Simulation summary

GGA-PBEsol predicts that Ni2Cr (Pnma) has an energy of formation of 0.01 eV/atom.
WC predicts that Ni2KS2 (I4/mmm) (remark: doubtful: it includes the strain energy of another functional's geometry) has an energy of formation of -0.65 eV/atom.
DFT-LDA gives Sn3Sb6Te11Se (Cm) (remark: doubtful: it includes the strain energy of another functional's geometry) an energy of formation of -0.17 eV/atom.
r2SCAN+rVV10 predicts that Ag8Ge (I4/mmm) has an energy of formation of 0.06 eV/atom.
PET-MAD-S 1.6 (machine-learned potential) gives LuLa5Sb6 (C2/m) an energy of formation of -1.45 eV/atom.
SevenNet-l3i5 (machine-learned potential) gives strontium hydride fluoride (P4/nmm) an energy of formation of -2.21 eV/atom.
HSE06 hybrid DFT predicts that Al5InAsSb5 (P3m1) (remark: doubtful: it includes the strain energy of another functional's geometry) has an energy of formation of -0.31 eV/atom.
PET-OMat-S (machine-learned potential) predicts that MnSmGe (P4/nmm) has an energy of formation of -0.52 eV/atom.